Calculated properties

MACE-MPA-0 (machine-learned potential) predicts that cubic manganese hexafluorotitanate (Fm-3m) (+2% axial strain along [111] at fixed cross-section) has an E_strained − E_unstrained of 2.016 meV/atom and a stress along the uniaxial loading direction (positive for tension) of 1.909 GPa.
DFT (r2SCAN) gives MgSnTeO6 (P312) a lowest optical phonon frequency at Γ (imaginary shown as negative) of 111.9 1/cm, a mean electronic dielectric constant ε_∞ of 3.523, a n_∞ (orientational average) of 1.877 and a linear birefringence (e-ray index minus o-ray index) of -0.185.
PET-MAD-S 1.6 (machine-learned potential) predicts that triclinic intermetallic WMo2 (P-1) ((010) in-plane biaxial strain of +1.5%) has an E_strained − E_unstrained of 7.882 meV/atom and a half-trace of the in-plane stress tensor (compression negative) of 5.271 GPa.
MACE-MPA-0 (machine-learned potential) predicts that tetragonal ordered LiMg0.5Zn0.25Cd0.25As (I-42m) has a bulk modulus of 56 GPa.
PET-OMat-S (machine-learned potential) gives orthorhombic ordered Sn0.125Ge0.625Si0.25 (Cmm2) ((001) in-plane biaxial strain of +3%) an E_strained − E_unstrained of 13.81 meV/atom and a half-trace of the in-plane stress tensor (compression negative) of 2.856 GPa.
hybrid DFT (HSE06) predicts that SrPdSn2Si (I4mm) has a second-order elastic constant C33 of 108.4 GPa, a second-order elastic constant C44 of 37.77 GPa, a polycrystalline Poisson's ratio ν (Hill average) of 0.306, a v_L (polycrystal) of 4.194 km/s, an isotropic aggregate V_S of 2.216 km/s and a Debye characteristic temperature from elastic data of 258.1 K.
PET-MAD-S 1.6 (machine-learned potential) predicts that orthorhombic ordered RbAl0.25Ga0.75Si0.5Ge0.5 (Imm2) has a formation energy from the elements of -0.2 eV atom⁻¹.
PBEsol+DMFT predicts that cubic intermetallic Ta2WRu (F-43m) has a largest paramagnetic-state d-shell local moment at long times of 0.105 μB, a max. instantaneous d moment of 1.543 μB and a QP mass enhancement of 1.064.
hybrid DFT (HSE06) gives PdAu2In (Fm-3m) a formation energy from the elements of -0.3 eV atom⁻¹.
r2SCAN+D3(BJ) gives monoclinic ordered In0.6Ga0.4P0.4Sb0.6 (C2) a lowest optical phonon frequency at Γ (imaginary shown as negative) of 61.31 1/cm.
DFT (PBEsol) gives Sn4SeTe3 (Pmmm) an average volume per atom of 30 Å^3/atom.
DFT (r2SCAN) predicts that orthorhombic ordered RuCuZn1.5Cd0.5 (Fmmm) ((001) in-plane biaxial strain of -1%) (remark: without LO-TO splitting) has a highest-frequency Γ mode without LO–TO splitting of 291 1/cm.
rev-vdW-DF2 predicts that trigonal HfPtS4 (hafnium platinum sulfide) (P-3m1) has an average volume per atom of 20 Å^3/atom.
DFT (PBEsol) predicts that Au5InGe (P4/mmm) (remark: without LO-TO splitting) has a highest-frequency Γ mode without LO–TO splitting of 178 1/cm.
MACE-MPA-0 (machine-learned potential) gives tetragonal Ti2ZnGe (titanium zinc germanide) (I4/mmm) a G_H of 64.82 GPa, a modulus of elasticity (Hill average) of 167.1 GPa, a second-order elastic constant C11 of 172.9 GPa, a second-order elastic constant C12 of 98.39 GPa, a second-order elastic constant C13 of 109.9 GPa and a second-order elastic constant C33 of 216.0 GPa.
DD-PBE0 predicts that triclinic B3KS5 (P1) has a calculated min. direct gap of 4.417 eV.
DFT (PBEsol) predicts that monoclinic lead zirconate (P21/m) (12 GPa) (remark: without LO-TO splitting) has a highest-frequency Γ mode without LO–TO splitting of 680 1/cm.
mBEEF gives trigonal SrAg2Te2 (strontium silver telluride) (P-3m1) a formation energy from the elements of -0.9 eV atom⁻¹.
SOGGA predicts that tetragonal FGaMoO4 (P4/nmm) (12 GPa) has an average volume per atom of 12 Å^3/atom.
hybrid DFT (HSE06) gives LiMgSc2Pt2 (P-1) an average volume per atom of 18 Å^3/atom.
GAM predicts that cubic intermetallic ZrV4W (F-43m) has a calculated band-gap energy of 0.0 eV.
DFT (PBEsol) predicts that In4Se3S2 (C2/m) has a D(E) averaged from about 0.2 eV below to about 0.2 eV above E_F of 0.248 states/eV per atom, a G_H of 24.99 GPa, a modulus of elasticity (Hill average) of 63.69 GPa, a polycrystalline Poisson's ratio ν (Hill average) of 0.274, a v_L (polycrystal) of 3.724 km/s and an isotropic aggregate V_S of 2.078 km/s.
AM05 predicts that tetragonal intermetallic WRu2Ni (P4/mmm) (remark: without LO-TO splitting) has a highest-frequency Γ mode without LO–TO splitting of 237 1/cm.
PET-OMat-S (machine-learned potential) gives orthorhombic indium(I) sulfide (Cmcm) ((001) biaxial strain, ε_∥ = -4.5%, ε_⊥ = 0) (remark: without LO-TO splitting) a highest-frequency Γ mode without LO–TO splitting of 194 1/cm.